Simulation summary

Calculations on an O atom (bonded to 2 In and 1 Ga; 2.85 Å from the defect) at an O vacancy holding one H (charge +1; as H on metal; the missing O was bonded to 3 In; nearest metals In at 2.1 Å, In at 2.2 Å, In at 2.9 Å, In at 3.7 Å and In at 3.7 Å) in amorphous In-Ga-Zn oxide (In:Ga:Zn = 4:1:1) with DFT (r2SCAN) (remark: not checked against measurements; a learned potential made the glass; without the cell's charged background, about 0.2 eV higher per unit of positive charge; with the core hole its sign may differ) yield an initial-state O 1s binding-energy shift (relative to its element's mean in the defect-free film) of 0.24 eV and an initial-state O 1s binding-energy shift (relative to the same atom without the defect) of -0.11 eV.
With DFT (r2SCAN), we obtain for an O atom (neighbours Ga at 1.91 Å (which has 3 O), Ga at 2.06 Å (6 O), In at 2.16 Å (4 O), In at 2.29 Å (6 O); 3.27 Å from the defect) at an O vacancy holding one H (charge -1; as H on metal; the missing O was bonded to 1 In, 2 Ga and 1 Zn; nearest metals Ga at 1.8 Å, In at 1.9 Å, Ga at 2.3 Å, Zn at 2.3 Å and Ga at 3.5 Å) in amorphous In-Ga-Zn oxide (In:Ga:Zn = 3:2:1) (remark: not checked against measurements; a learned potential made the glass; metals trap two of the electrons, and in HSE06 such forms are almost never as stable as charge +1; without the cell's charged background, about 0.2 eV higher per unit of positive charge; with the core hole its sign may differ) an initial-state O 1s binding-energy shift (relative to its element's mean in the defect-free film) of 0.25 eV and an initial-state O 1s binding-energy shift (relative to the same atom without the defect) of -0.29 eV.
Calculations on an O atom (bonded to 3 In and 1 Ga; 3.55 Å from the defect) at interstitial H (charge +1; as a hydroxyl; nearest metals Ga at 2.3 Å, In at 2.7 Å, Ga at 3.1 Å, In at 3.3 Å and Ga at 3.3 Å) in amorphous In-Ga oxide (In:Ga = 1:2) with DFT (r2SCAN) (remark: not checked against measurements; a learned potential made the glass; without the cell's charged background, about 0.2 eV higher per unit of positive charge; with the core hole its sign may differ) yield an initial-state O 1s binding-energy shift (relative to its element's mean in the defect-free film) of 0.17 eV and an initial-state O 1s binding-energy shift (relative to the same atom without the defect) of 0.16 eV.
Calculations on an O atom (bonded to 2 In and 2 Zn; 3.85 Å from the defect) at interstitial H (charge -1; as H on metal; nearest metals Zn at 1.7 Å, Zn at 1.8 Å, In at 2.9 Å, Zn at 3.0 Å and Zn at 3.2 Å) in amorphous In-Zn-O with In:Zn = 1:2 with DFT (r2SCAN) (remark: not checked against measurements; a learned potential made the glass; usually not the lowest form at this charge; without the cell's charged background, about 0.2 eV higher per unit of positive charge; with the core hole its sign may differ) yield an initial-state O 1s binding-energy shift (relative to its element's mean in the defect-free film) of -0.13 eV and an initial-state O 1s binding-energy shift (relative to the same atom without the defect) of 0.04 eV.
With DFT (r2SCAN), we obtain for an O atom (of a hydroxyl; neighbours Ga at 2.02 Å (which has 5 O), Zn at 2.04 Å (3 O), In at 2.29 Å (6 O); H at 0.974 Å; 0.97 Å from the defect) at interstitial H (charge -1; as a hydroxyl; nearest metals Zn at 2.3 Å, Ga at 2.3 Å, In at 2.5 Å, Ga at 2.8 Å and Ga at 3.0 Å) in non-crystalline In–Ga–Zn oxide with [In]:[Ga]:[Zn] = 1:4:1 (remark: not checked against measurements; a learned potential made the glass; metals trap two of the electrons, and in HSE06 such forms are almost never as stable as charge +1; without the cell's charged background, about 0.2 eV higher per unit of positive charge; with the core hole its sign may differ) an initial-state O 1s binding-energy shift (relative to its element's mean in the defect-free film) of 0.89 eV and an initial-state O 1s binding-energy shift (relative to the same atom without the defect) of 0.63 eV.
Calculations on an O atom (bonded to 4 Zn; 3.23 Å from the defect) at an O vacancy (charge 0; the missing O was bonded to 4 Zn; nearest metals Zn at 1.5 Å, Zn at 1.7 Å, Zn at 2.4 Å, Zn at 2.9 Å and Zn at 3.0 Å) in amorphous Ga-Zn-O with Ga:Zn = 1:5 with DFT (r2SCAN) (remark: not checked against measurements; a learned potential made the glass; includes a lasting rearrangement of the glass; with the core hole its sign may differ) yield an initial-state O 1s binding-energy shift (relative to its element's mean in the defect-free film) of 0.29 eV and an initial-state O 1s binding-energy shift (relative to the same atom without the defect) of 0.26 eV.
With DFT (r2SCAN), we obtain for an O atom (bonded to 2 In and 1 Ga; to 3 In and 1 Ga without the defect; 2.65 Å from the defect) at an O vacancy holding one H (charge -1; as H on metal; the missing O was bonded to 1 In and 2 Ga; nearest metals In at 1.7 Å, Ga at 1.9 Å, Ga at 2.4 Å, In at 3.2 Å and Ga at 3.4 Å) in amorphous In-Ga oxide (In:Ga = 2:1) (remark: not checked against measurements; a learned potential made the glass; it may ionize in a larger cell; metals trap two of the electrons, and in HSE06 such forms are almost never as stable as charge +1; without the cell's charged background, about 0.2 eV higher per unit of positive charge; with the core hole its sign may differ) an initial-state O 1s binding-energy shift (relative to its element's mean in the defect-free film) of -0.15 eV and an initial-state O 1s binding-energy shift (relative to the same atom without the defect) of -0.04 eV.
Calculations on an O atom (bonded to 2 Ga and 1 Zn; 2.16 Å from the defect) at interstitial H (charge +1; as a hydroxyl; nearest metals Ga at 2.4 Å, Zn at 2.6 Å, Ga at 2.7 Å, Zn at 2.9 Å and Ga at 3.1 Å) in amorphous Ga-Zn-O with Ga:Zn = 1:1 with DFT (r2SCAN) (remark: not checked against measurements; a learned potential made the glass; without the cell's charged background, about 0.2 eV higher per unit of positive charge; with the core hole its sign may differ) yield an initial-state O 1s binding-energy shift (relative to its element's mean in the defect-free film) of -0.02 eV and an initial-state O 1s binding-energy shift (relative to the same atom without the defect) of 0.20 eV.
With DFT (r2SCAN), we obtain for an O atom (bonded to 3 Zn; 3.11 Å from the defect) at an O vacancy (charge +2; the missing O was bonded to 2 In and 1 Zn; nearest metals In at 2.4 Å, In at 2.4 Å, Zn at 2.7 Å, Zn at 3.0 Å and Zn at 3.4 Å) in amorphous In-Zn-O with In:Zn = 1:3 (remark: not checked against measurements; a learned potential made the glass; without the cell's charged background, about 0.2 eV higher per unit of positive charge; with the core hole its sign may differ) an initial-state O 1s binding-energy shift (relative to its element's mean in the defect-free film) of -0.66 eV and an initial-state O 1s binding-energy shift (relative to the same atom without the defect) of -0.01 eV.
With DFT (r2SCAN), we obtain for an O atom (bonded to 1 In, 2 Ga and 1 Zn; 2.49 Å from the defect) at an O vacancy with one H 2.3 Å away (charge -1; as H on metal; the missing O was bonded to 3 In and 1 Ga; the metals nearest to the vacant site are Ga at 1.8 Å, In at 2.1 Å, In at 2.3 Å, In at 2.7 Å and Zn at 3.0 Å) in non-crystalline In–Ga–Zn oxide with [In]:[Ga]:[Zn] = 3:1:2 (remark: not checked against measurements; a learned potential made the glass; the structure isn't a minimum in HSE06; it may ionize in a larger cell; metals trap two of the electrons, and in HSE06 such forms are almost never as stable as charge +1; without the cell's charged background, about 0.2 eV higher per unit of positive charge; with the core hole its sign may differ) an initial-state O 1s binding-energy shift (relative to its element's mean in the defect-free film) of 0.14 eV and an initial-state O 1s binding-energy shift (relative to the same atom without the defect) of 0.26 eV.
With DFT (r2SCAN), we obtain for an O atom (bonded to 2 In and 1 Ga; 3.40 Å from the defect) at an O vacancy (charge +2; the missing O was bonded to 2 In, 1 Ga and 1 Zn; nearest metals In at 2.1 Å, Ga at 2.2 Å, In at 2.3 Å, Zn at 2.6 Å and In at 3.2 Å) in amorphous In-Ga-Zn oxide (In:Ga:Zn = 2:3:1) (remark: not checked against measurements; a learned potential made the glass; without the cell's charged background, about 0.2 eV higher per unit of positive charge; with the core hole its sign may differ) an initial-state O 1s binding-energy shift (relative to its element's mean in the defect-free film) of -0.57 eV and an initial-state O 1s binding-energy shift (relative to the same atom without the defect) of 0.12 eV.
Calculations on an O atom (bonded to 1 Ga and 3 Zn; 3.79 Å from the defect) at an O vacancy (charge +2; the missing O was bonded to 2 Ga and 2 Zn; nearest metals Zn at 2.1 Å, Ga at 2.5 Å, Ga at 2.6 Å, Ga at 2.6 Å and Zn at 2.7 Å) in amorphous Ga-Zn-O with Ga:Zn = 1:2 with DFT (r2SCAN) (remark: not checked against measurements; a learned potential made the glass; without the cell's charged background, about 0.2 eV higher per unit of positive charge; with the core hole its sign may differ) yield an initial-state O 1s binding-energy shift (relative to its element's mean in the defect-free film) of 0.35 eV and an initial-state O 1s binding-energy shift (relative to the same atom without the defect) of 0.18 eV.
Calculations on an O atom (bonded to 2 In and 2 Ga; 2.81 Å from the defect) at an O vacancy holding one H (charge -1; as H on metal; the missing O was bonded to 2 In and 1 Ga; nearest metals Ga at 1.5 Å, In at 1.8 Å, In at 2.3 Å, Ga at 3.0 Å and Ga at 3.3 Å) in amorphous In-Ga-O with In:Ga = 1:1 with DFT (r2SCAN) (remark: not checked against measurements; a learned potential made the glass; it may ionize in a larger cell; metals trap two of the electrons, and in HSE06 such forms are almost never as stable as charge +1; without the cell's charged background, about 0.2 eV higher per unit of positive charge; with the core hole its sign may differ) yield an initial-state O 1s binding-energy shift (relative to its element's mean in the defect-free film) of 0.65 eV and an initial-state O 1s binding-energy shift (relative to the same atom without the defect) of 0.10 eV.
With DFT (r2SCAN), we obtain for an O atom (bonded to 4 Zn; 2.82 Å from the defect) at an O vacancy (charge 0; the missing O was bonded to 1 In, 1 Ga and 2 Zn; nearest metals Ga at 1.6 Å, Zn at 1.7 Å, In at 2.1 Å, Zn at 2.6 Å and Ga at 3.3 Å) in non-crystalline In–Ga–Zn oxide with [In]:[Ga]:[Zn] = 1:1:4 (remark: not checked against measurements; a learned potential made the glass; with the core hole its sign may differ) an initial-state O 1s binding-energy shift (relative to its element's mean in the defect-free film) of 0.05 eV and an initial-state O 1s binding-energy shift (relative to the same atom without the defect) of 0.10 eV.
Calculations on an O atom (bonded to 3 Ga; 3.84 Å from the defect) at interstitial H (charge +1; as a hydroxyl; nearest metals Ga at 2.4 Å, Ga at 2.4 Å, Ga at 2.6 Å, Ga at 2.7 Å and Ga at 3.4 Å) in amorphous form of Ga2O3 with DFT (r2SCAN) (remark: not checked against measurements; a learned potential made the glass; without the cell's charged background, about 0.2 eV higher per unit of positive charge; with the core hole its sign may differ) yield an initial-state O 1s binding-energy shift (relative to its element's mean in the defect-free film) of 0.05 eV and an initial-state O 1s binding-energy shift (relative to the same atom without the defect) of 0.03 eV.
Calculations on an O atom (bonded to 2 In and 1 Ga; 2.98 Å from the defect) at interstitial H (charge +1; as a hydroxyl; nearest metals Ga at 2.5 Å, In at 2.5 Å, In at 2.6 Å, In at 2.6 Å and In at 3.1 Å) in amorphous In-Ga-O with In:Ga = 3:1 with DFT (r2SCAN) (remark: not checked against measurements; a learned potential made the glass; without the cell's charged background, about 0.2 eV higher per unit of positive charge; with the core hole its sign may differ) yield an initial-state O 1s binding-energy shift (relative to its element's mean in the defect-free film) of 0.31 eV and an initial-state O 1s binding-energy shift (relative to the same atom without the defect) of 0.04 eV.
With DFT (r2SCAN), we obtain for an O atom (bonded to 2 Ga and 1 Zn; 3.64 Å from the defect) at an O vacancy holding one H (charge +1; as H on metal; the missing O was bonded to 2 Ga and 1 Zn; nearest metals Ga at 1.8 Å, Zn at 2.1 Å, Ga at 2.7 Å, Ga at 3.6 Å and Ga at 3.6 Å) in amorphous Ga-Zn-O with Ga:Zn = 2:1 (remark: not checked against measurements; a learned potential made the glass; without the cell's charged background, about 0.2 eV higher per unit of positive charge; with the core hole its sign may differ) an initial-state O 1s binding-energy shift (relative to its element's mean in the defect-free film) of 0.28 eV and an initial-state O 1s binding-energy shift (relative to the same atom without the defect) of 0.01 eV.
Calculations on an O atom (bonded to 2 Ga and 1 Zn; 3.60 Å from the defect) at interstitial H (charge +1; as a hydroxyl; nearest metals Ga at 2.4 Å, Ga at 2.5 Å, Ga at 2.9 Å, Ga at 3.0 Å and Ga at 3.0 Å) in amorphous Ga-Zn-O with Ga:Zn = 5:1 with DFT (r2SCAN) (remark: not checked against measurements; a learned potential made the glass; without the cell's charged background, about 0.2 eV higher per unit of positive charge; with the core hole its sign may differ) yield an initial-state O 1s binding-energy shift (relative to its element's mean in the defect-free film) of -0.20 eV and an initial-state O 1s binding-energy shift (relative to the same atom without the defect) of -0.03 eV.
Calculations on an O atom (neighbours In at 2.12 Å (which has 6 O), In at 2.13 Å (5 O), In at 2.17 Å (6 O), In at 2.17 Å (6 O)) in amorphous In2O3 (defect-free, quenched sample 6) with DFT (r2SCAN) (remark: not checked against measurements; a learned potential made the glass) yield an initial-state O 1s binding-energy shift (relative to its element's mean in the defect-free film) of -0.06 eV.
Calculations on an O atom (bonded to 2 In and 2 Zn; 2.77 Å from the defect) at an O vacancy with one H 2.2 Å away (charge -1; as H on metal; the missing O was bonded to 2 In and 1 Zn; the metals nearest to the vacant site are In at 1.6 Å, In at 1.8 Å, Zn at 2.3 Å, In at 3.2 Å and In at 3.3 Å) in amorphous In-Zn oxide (In:Zn = 1:1) with DFT (r2SCAN) (remark: not checked against measurements; a learned potential made the glass; the structure isn't a minimum in HSE06; it may ionize in a larger cell; metals trap two of the electrons, and in HSE06 such forms are almost never as stable as charge +1; without the cell's charged background, about 0.2 eV higher per unit of positive charge; with the core hole its sign may differ) yield an initial-state O 1s binding-energy shift (relative to its element's mean in the defect-free film) of -0.32 eV and an initial-state O 1s binding-energy shift (relative to the same atom without the defect) of 0.13 eV.
With DFT (r2SCAN), we obtain for an O atom (bonded to 1 In and 2 Ga; 3.42 Å from the defect) at interstitial H (charge -1; as H on metal; nearest metals Ga at 1.5 Å, In at 2.3 Å, Ga at 2.3 Å, Ga at 3.5 Å and Ga at 3.5 Å) in amorphous In-Ga oxide (In:Ga = 1:5) (remark: not checked against measurements; a learned potential made the glass; usually not the lowest form at this charge; includes a lasting rearrangement of the glass; without the cell's charged background, about 0.2 eV higher per unit of positive charge; with the core hole its sign may differ) an initial-state O 1s binding-energy shift (relative to its element's mean in the defect-free film) of -0.08 eV and an initial-state O 1s binding-energy shift (relative to the same atom without the defect) of -0.08 eV.
Calculations on an O atom (bonded to 2 Ga and 1 Zn; 2.50 Å from the defect) at an O vacancy holding one H (charge -1; as H on metal; the missing O was bonded to 3 Ga; nearest metals Ga at 1.7 Å, Ga at 2.0 Å, Ga at 2.2 Å, Ga at 3.0 Å and Zn at 3.3 Å) in amorphous phase of InGaZnO4 (3 K/ps quench) with DFT (r2SCAN) (remark: not checked against measurements; a learned potential made the glass; metals trap two of the electrons, and in HSE06 such forms are almost never as stable as charge +1; without the cell's charged background, about 0.2 eV higher per unit of positive charge; with the core hole its sign may differ) yield an initial-state O 1s binding-energy shift (relative to its element's mean in the defect-free film) of 0.10 eV and an initial-state O 1s binding-energy shift (relative to the same atom without the defect) of -0.14 eV.
With DFT (r2SCAN), we obtain for an O atom (bonded to 1 Ga and 2 Zn; to 1 Ga and 3 Zn without the defect; 2.10 Å from the defect) at an O vacancy (charge +2; the missing O was bonded to 1 Ga and 2 Zn; nearest metals Zn at 2.3 Å, Zn at 2.4 Å, Zn at 2.9 Å, Ga at 3.0 Å and Ga at 3.1 Å) in amorphous In-Ga-Zn oxide (In:Ga:Zn = 1:3:6) (remark: not checked against measurements; a learned potential made the glass; includes a lasting rearrangement of the glass; without the cell's charged background, about 0.2 eV higher per unit of positive charge; with the core hole its sign may differ) an initial-state O 1s binding-energy shift (relative to its element's mean in the defect-free film) of 0.01 eV and an initial-state O 1s binding-energy shift (relative to the same atom without the defect) of -0.29 eV.
With DFT (r2SCAN), we obtain for an O atom (bonded to 1 In and 2 Zn; to 2 In and 2 Zn without the defect; 3.45 Å from the defect) at an O vacancy with one H 3.7 Å away (charge -1; as H on metal; the missing O was bonded to 1 In and 2 Zn; the metals nearest to the vacant site are Zn at 1.7 Å, In at 1.8 Å, Zn at 1.8 Å, Zn at 3.0 Å and In at 3.4 Å) in amorphous In-Zn-O with In:Zn = 2:1 (remark: not checked against measurements; a learned potential made the glass; it may ionize in a larger cell; metals trap two of the electrons, and in HSE06 such forms are almost never as stable as charge +1; without the cell's charged background, about 0.2 eV higher per unit of positive charge; with the core hole its sign may differ) an initial-state O 1s binding-energy shift (relative to its element's mean in the defect-free film) of -0.36 eV and an initial-state O 1s binding-energy shift (relative to the same atom without the defect) of -0.13 eV.
Calculations on an O atom (bonded to 2 In and 1 Ga; 3.57 Å from the defect) at interstitial H (charge +1; as a hydroxyl; nearest metals In at 2.5 Å, In at 2.5 Å, In at 2.7 Å, Zn at 3.0 Å and In at 3.3 Å) in non-crystalline In–Ga–Zn oxide with [In]:[Ga]:[Zn] = 2:1:2 with DFT (r2SCAN) (remark: not checked against measurements; a learned potential made the glass; without the cell's charged background, about 0.2 eV higher per unit of positive charge; with the core hole its sign may differ) yield an initial-state O 1s binding-energy shift (relative to its element's mean in the defect-free film) of 0.09 eV and an initial-state O 1s binding-energy shift (relative to the same atom without the defect) of 0.10 eV.
Calculations on an O atom (bonded to 1 In and 3 Zn; 3.14 Å from the defect) at an O vacancy (charge 0; the missing O was bonded to 1 In and 3 Zn; nearest metals Zn at 1.7 Å, In at 1.8 Å, Zn at 2.1 Å, Zn at 2.2 Å and Zn at 3.2 Å) in amorphous In-Zn-O with In:Zn = 1:5 with DFT (r2SCAN) (remark: not checked against measurements; a learned potential made the glass; includes a lasting rearrangement of the glass; with the core hole its sign may differ) yield an initial-state O 1s binding-energy shift (relative to its element's mean in the defect-free film) of -0.03 eV and an initial-state O 1s binding-energy shift (relative to the same atom without the defect) of 0.07 eV.
Calculations on an O atom (bonded to 3 In and 1 Ga; 3.48 Å from the defect) at an O vacancy with one H 2.8 Å away (charge -1; as H on metal; the missing O was bonded to 3 In and 1 Ga; the metals nearest to the vacant site are Ga at 1.4 Å, In at 2.0 Å, In at 2.5 Å, In at 3.6 Å and Ga at 3.9 Å) in non-crystalline In–Ga–Zn oxide with [In]:[Ga]:[Zn] = 3:1:1 with DFT (r2SCAN) (remark: not checked against measurements; a learned potential made the glass; metals trap two of the electrons, and in HSE06 such forms are almost never as stable as charge +1; without the cell's charged background, about 0.2 eV higher per unit of positive charge; with the core hole its sign may differ) yield an initial-state O 1s binding-energy shift (relative to its element's mean in the defect-free film) of 0.35 eV and an initial-state O 1s binding-energy shift (relative to the same atom without the defect) of -0.07 eV.
Calculations on an O atom (bonded to 4 In; 3.44 Å from the defect) at an O vacancy holding two H (charge +2; as one H on metal and a hydroxyl; the missing O was bonded to 3 In and 1 Ga; nearest metals Ga at 1.8 Å, In at 2.2 Å, In at 2.5 Å, In at 2.8 Å and In at 3.6 Å) in non-crystalline In–Ga–Zn oxide with [In]:[Ga]:[Zn] = 10:1:1 with DFT (r2SCAN) (remark: not checked against measurements; a learned potential made the glass; includes a lasting rearrangement of the glass; without the cell's charged background, about 0.2 eV higher per unit of positive charge; with the core hole its sign may differ) yield an initial-state O 1s binding-energy shift (relative to its element's mean in the defect-free film) of -0.08 eV and an initial-state O 1s binding-energy shift (relative to the same atom without the defect) of 0.13 eV.
With DFT (r2SCAN), we obtain for an O atom (bonded to 2 In and 1 Zn; to 3 In and 1 Zn without the defect; 3.76 Å from the defect) at interstitial H (charge -1; as a hydroxyl; nearest metals In at 2.6 Å, In at 2.6 Å, Ga at 2.7 Å, Ga at 2.8 Å and Ga at 3.0 Å) in non-crystalline In–Ga–Zn oxide with [In]:[Ga]:[Zn] = 1:2:1 (remark: not checked against measurements; a learned potential made the glass; metals trap two of the electrons, and in HSE06 such forms are almost never as stable as charge +1; includes a lasting rearrangement of the glass; without the cell's charged background, about 0.2 eV higher per unit of positive charge; with the core hole its sign may differ) an initial-state O 1s binding-energy shift (relative to its element's mean in the defect-free film) of -0.59 eV and an initial-state O 1s binding-energy shift (relative to the same atom without the defect) of -0.16 eV.